DFT results

Formula  Symmetry  System  Method  Remark  Result  experiment
PdSe  No. 131  -  r2SCAN+SOC  -  density of states within about 0.2 eV of the Fermi level 0.300 states/eV per atom; mean Fermi velocity 2.247 10⁵ m/s  -
GaInSSe$_2$  No. 160  sheet, layer number N = 1  r2SCAN+rVV10  doubtful  ionization energy 4.94 eV  -
Co$_5$MoTi$_6$  No. 71  -  BEEF-vdW  -  calculated band gap 0.00 eV  -
Al$_2$Rh$_2$Sr  No. 129  -  PET-OMat-S (machine-learned potential)  -  shear modulus (Hill average) 36.54 GPa; Young's modulus (Hill average) 96.33 GPa; elastic constant C11 146.8 GPa; elastic constant C12 59.08 GPa; elastic constant C13 66.38 GPa; elastic constant C33 120.1 GPa  -
Au$_3$BaSi(100)  No. 107  9.3 Å thin film  r2SCAN+SOC  -  density of states within about 0.2 eV of the Fermi level 0.485 states/eV per atom  -
Zn$_2$RuZr$_3$(10-10)  No. 164  4.0 Å thin film  MACE-MPA-0 (machine-learned potential)  -  surface energy 1.64 J/m2  -
Sn$_5$InY$_8$  No. 82  neutral Y$_{i}$, calculated in a cell of 28 atoms  DFT (PBEsol)  doubtful: the average over energy may be far from the value at the Fermi level itself, and can even change the other way  density of states within about 0.4 eV of the Fermi level 0.658 states/eV per atom  -
Al$_6$GaP$_4$As$_3$  No. 44  neutral As$_{P}$ (site 2 of 2), 28-atom cell, chemical potentials of the pure elements  PET-OMat-S (machine-learned potential)  -  formation energy 0.31 eV  -
Be$_2$RbF$_5$  No. 5  neutral H$_{i}$, calculated in a cell of 32 atoms  DFT-LDA  -  net spin moment of the cell 1 μB; largest spin moment on one atom 0.243 μB  -
Pd$_2$Te(001)  No. 139  12.3 Å thin film  r2SCAN meta-GGA  -  mean distance to the nearest neighbour 2.691 Å; distance between the film's outermost nuclei 10.52 Å; shortest distance between two atoms 2.572 Å  -
Pd$_5$LaCaP$_2$  No. 123  Y$_{La}$, site fraction 1/4  r2SCAN+SOC  doubtful: it includes the strain energy of another functional's geometry  substitution energy 0.12 eV  -
AgIrZrSc  No. 216  neutral v$_{Ag}$, 32-atom cell, chemical potentials of the pure elements  MS-PBEl  doubtful: it includes the strain energy of another functional's geometry  formation energy 0.45 eV  -
RhNb$_{14}$Ta  No. 123  neutral Ta$_{Nb}$ (site 4 of 5), 32-atom cell, chemical potentials of the pure elements  r2SCAN meta-GGA  -  formation energy 0.10 eV  -
NiCo$_4$Ru(010)  No. 38  5.0 Å thin film  HSE06 hybrid DFT  doubtful: it includes the strain energy of another functional's geometry  surface energy 1.79 J/m2  -
ZnMoZrHf  No. 99  -  r2SCAN+SOC  -  density of states within about 0.2 eV of the Fermi level 0.862 states/eV per atom; mean Fermi velocity 3.723 10⁵ m/s  -
h-TiBaO$_3$  -  As$_{O}$ (site 1 of 2), site fraction 1/18  optPBE-vdW  doubtful  calculated widest gap near the Fermi level 0.450 eV  undoped TiBaO3 (P4mm): band gap 3.4 eV